{"formula": "ordered Mg₀.₈Hg₀.₂Se₀.₂Te₀.₈", "sg": "I-4", "xc": "PBEsol+D3", "formation energy from the elements [eV/atom]": -0.73}
{"formula": "Cd₇Se₃Te₄", "sg": "P1", "case": "As dopant on a Te site (site 2 of 4), 1 in 8", "xc": "PET-OMat-S (machine-learned potential)", "substitutional energy [eV]": 1.21}
{"formula": "In₄Ga₃As₄Sb₃", "sg": "R3m", "xc": "DFT (LDA)", "computed occupied-unoccupied gap [eV]": 0.000}
{"formula": "RbGeSbBr₆", "sg": "P312", "case": "(11-20) facet, 7.2 Å film", "xc": "hybrid DFT (HSE06)", "ionization potential [eV]": 6.65}
{"formula": "Hf2Mo3Ge4", "sg": "P21/c", "case": "Ga substituting for Ge (next to 1 Ge, 3 Hf and 5 Mo), 1 in 16", "xc": "hybrid DFT (HSE06)", "remark": "doubtful: it includes the strain energy of another functional's geometry", "substitutional energy [eV]": -0.16}
{"formula": "Cd₄Zn₃S₅Te₂", "sg": "R3m", "case": "neutral S-site vacancy (site 1 of 5), 42-atom cell", "xc": "DFT (r2SCAN)", "average nearest-neighbor outward relaxation at the defect site [Å]": -0.437, "displacement d_max of the most displaced host atom [Å]": 0.772}
{"formula": "Pd-Cu-Zn-Al compound PdCuZnAl", "sg": "P4mm", "xc": "hybrid DFT (HSE06)", "density of states within about 0.4 eV of the Fermi energy [states/eV per atom]": 0.224}
{"formula": "MgBeSn2As4", "sg": "I-4", "case": "(100) surface, 14.4 Å film", "xc": "DFT (r2SCAN)", "electron affinity [eV]": 3.72}
{"formula": "Sn₃PS₄F₃", "sg": "R3", "xc": "hybrid DFT (HSE06)", "computed widest gap in the density of states around EF [eV]": 2.899, "computed occupied-unoccupied gap [eV]": 2.899}
{"formula": "iridium rhodium sulfide (IrRh₂S₈)", "sg": "P-1", "xc": "DFT (PBEsol)", "formation energy from the elements [eV/atom]": -0.49}
{"formula": "Sc5BiSe4", "sg": "Immm", "case": "(100) surface, 7.8 Å film", "xc": "SevenNet-0 (machine-learned potential)", "surface formation energy [J/m^2]": 0.68}
{"formula": "BiAsSe₃", "sg": "R3m", "case": "Si dopant on an As site, 1 in 7", "xc": "DFT (LDA)", "net μ_spin per cell [Bohr magnetons]": 0.980, "highest spin magnetic moment among all atomic sites [Bohr magnetons]": 0.160}